A defect pair of a F substitutional on O and a Si substitutional on Zr (FO–SiZr) in monoclinic zirconia (space group P21/c, No. 14) (charge 0, spin 1/2, on the O site with 4 Zr at a mean 2.21 Å, about C1 symmetry, nucleus: O with 1 Si at 1.68 Å and 2 Zr at 2.15 Å, 1.68 Å from the atom with the most spin) was studied in DD-PBE0 on HSE06 geometries (remark: this charge is never the stable one), where its ¹⁷O Fermi contact term equals -27.9 MHz, its anisotropic ¹⁷O hyperfine coupling constant b (A∥ = a + 2b) equals -7.95 MHz, its ¹⁷O quadrupole coupling constant equals 2.34 MHz and its net unpaired spin inside the atomic Voronoi polyhedron equals 0.046 electrons.

A technetium substitutional on hafnium in monoclinic hafnia (space group P2_1/c) (charge +1, spin 1, about C1 symmetry, nucleus: O with 1 Tc at 1.99 Å and 2 Hf at 2.09 Å, 1.99 Å from the atom with the most spin) was studied in PBEsol on HSE06 geometries, where its ¹⁷O Fermi contact term equals -2.14 MHz, its anisotropic ¹⁷O hyperfine coupling constant b (A∥ = a + 2b) equals -2.93 MHz, its ¹⁷O quadrupole coupling constant equals -3.72 MHz and its net unpaired spin inside the atomic Voronoi polyhedron equals 0.046 electrons.